Computed values

Q: What does r2SCAN+rVV10 give for a shorted capacitor of wurtzite Al0.67Sc0.33N (0001) between Ti-ended TiN(111) electrodes (8 cation planes thick, ordered alloy with zigzag chains of the rarer cation, rock-salt TiN strained to fit the film, abrupt single-domain model, with Mo in place of the metal of the electrode's first plane at its top interface, polarized away from the top interface, planes counted from the interface that the polarization points away from) (remark: not checked against measurements; the electrode is strained by up to 5.6%; an electrode reconstructed)?
A: The local density of states at the Fermi energy in cation plane 7 is 0.0080 per eV per cation and the local density of states at the Fermi energy in cation plane 8 is 0.038 per eV per cation.